Simulation summary

The (210) surface of CeAuZn in #62 was studied in r²SCAN (remark: on (210), O next to Ce, H to Au and Ce), where its r2SCAN E_act for H2O_ads dissociation equals 0.42 eV, its r2SCAN final-state (FS) energy of H2O split into neighbouring adsorbates equals -1.88 eV and its E_TS for H2O dissociation in r2SCAN equals -0.419 eV. Within r²SCAN, La2Rh6P in #225 is found to have a formation energy per atom of -0.79 eV atom⁻¹. Within r²SCAN, a neutral oxygen vacancy defect in BiCd2VO6 in #36 (O-rich) is found to have an energy of formation of 3.93 eV. Within HSE06, pyrochlore Nd2Zr2O7 (remark: 4f levels left out) is found to have a calculated bandgap of 5.10 eV.